DFT results

Task: estimate the PBEsol ΔSCF on r²SCAN+rVV10 geometries result for an O atom (in ClMoO2; bonded to Mo; accepting an H bond from O; one of 2 alike) of the adsorbed product of the step O-H* + MoO2Cl2 → O-MoO2Cl* + HCl on (111) surface of TiN with a full oxygen overlayer where the next nitrogen layer would lie and hydrogen on every third oxygen atom (coverage 1.08 × 10¹⁴ cm⁻²) (remark: its lab check passed, but had no case like this; an idealized termination; the product may have lower forms).
Answer: O 1s binding energy (referenced to the Fermi level, calibrated to one measured line) 530.56 eV

Task: estimate the HSE06 ΔSCF on r²SCAN+rVV10 geometries result for a surface O atom (bonded to Ga, and to Al of the adsorbate; 0.4 Å below the adsorbate-free surface's top heavy atom) beside the adsorbed product of the step AlMe2* → AlMe* + Me* (earlier: AlMe3 monomer dissociates at its bond to Me) on clean amorphous InGaZnO₄ (coverage 0.86 × 10¹⁴ cm⁻²) (remark: its lab check passed, but had no case like this; one small patch, and a learned potential made the glass; the product may have lower forms).
Answer: O 1s binding energy (referenced to the vacuum level of the adsorbate-free surface, calibrated to one measured line) 536.03 eV and O 1s core-level shift with respect to the substrate line -0.01 eV

Q: What does HSE06 ΔSCF on r²SCAN+rVV10 geometries give for an O atom (bonded to C, and to Hf of the surface; O-C 1.27 Å, O-surface Hf 2.20 Å) of intact adsorbed CoCp(CO)2 on hydroxylated m-HfO₂(1̄11) slab with 2.3 singly coordinated and 2.3 bridge-bonded OH groups per nm² of surface (coverage 0.76 × 10¹⁴ cm⁻²) (remark: its lab check passed, but had no case like this; a bond of the surface opens)?
A: The O 1s binding energy (referenced to the vacuum level of the adsorbate-free surface, calibrated to one measured line) is 536.44 eV and the O 1s core-level shift with respect to the substrate line is 1.25 eV.

Task: estimate the HSE06 ΔSCF on r²SCAN+rVV10 geometries result for a surface O atom (bonded to H and Si, and to Hf of the adsorbate; level with the adsorbate-free surface's top heavy atom) beside the adsorbed product of the step Hf-O-H* + GaMe3 → Hf-O-GaMe2* + CH4 (earlier: HfCl4 binds at O-H and loses Cl as HCl, then H2O replaces the grafted group's Cl with OH, releasing HCl (three times)) on α-cristobalite SiO₂(101) slab with single (Q3) silanols at a coverage of 4.9 nm⁻² (coverage 0.61 × 10¹⁴ cm⁻²) (remark: its lab check passed, but had no case like this; the product may have lower forms).
Answer: O 1s binding energy (referenced to the vacuum level of the adsorbate-free surface, calibrated to one measured line) 539.68 eV and O 1s core-level shift with respect to the substrate line 1.73 eV

Task: estimate the PBEsol ΔSCF on r²SCAN+rVV10 geometries result for an O atom (bonded to H and C, and to Si of the surface; donating an H bond to O) of intact adsorbed hexafluoroacetylacetone (enol) on clean (010)-oriented NiSi surface (Pnma convention, b shorter than a and c) (coverage 0.89 × 10¹⁴ cm⁻²) (remark: its lab check passed, but had no case like this; the thin slab distorts; the surface is metastable, as it has a lower form).
Answer: O 1s binding energy (referenced to the Fermi level, calibrated to one measured line) 533.72 eV

Q: What does RPBE ΔSCF on r²SCAN+rVV10 geometries give for an O atom (bonded to 2 H, and to Ru of the surface) of intact adsorbed H2O on adsorbate-free Ru (0001) facet (coverage 0.99 × 10¹⁴ cm⁻²)?
A: The O 1s binding energy (referenced to the Fermi level, calibrated to one measured line) is 533.14 eV.

Q: What does r²SCAN ΔSCF on r²SCAN+rVV10 geometries give for a surface O atom (bonded to 5 Mg, and to Al of the adsorbate; 0.2 Å above the adsorbate-free surface's top heavy atom) beside intact adsorbed AlMe3 on clean MgO(100) (coverage 0.71 × 10¹⁴ cm⁻²) (remark: its lab check passed, but had no case like this)?
A: The O 1s binding energy (referenced to the vacuum level of the adsorbate-free surface, calibrated to one measured line) is 534.78 eV, the O 1s core-level shift with respect to the substrate line is 0.91 eV, the O 1s XPS shift due to initial-state effects, measured from the substrate's own peak is 1.03 eV and the final-state contribution to the O 1s core-level shift relative to the substrate peak is -0.12 eV.

Task: estimate the r²SCAN ΔSCF on r²SCAN+rVV10 geometries result for an O atom (in C12H27HfO3; bonded to C and Hf; accepting an H bond from O; O-C 1.42 Å, O-Hf 2.00 Å; one of 2 alike) of the adsorbed product of the step O-H* + Hf(OtBu)4 → O-Hf(OtBu)3* + tBuOH on hydroxyl-covered (0001) face of alpha-Al₂O₃ bearing 15.3 bridged OH groups per square nanometre (coverage 0.73 × 10¹⁴ cm⁻²) (remark: its lab check passed, but had no case like this; the product may have lower forms).
Answer: O 1s binding energy (referenced to the vacuum level of the adsorbate-free surface, calibrated to one measured line) 534.77 eV, O 1s core-level shift with respect to the substrate line 0.53 eV, O 1s XPS shift due to initial-state effects, measured from the substrate's own peak 0.63 eV and final-state contribution to the O 1s core-level shift relative to the substrate peak -0.10 eV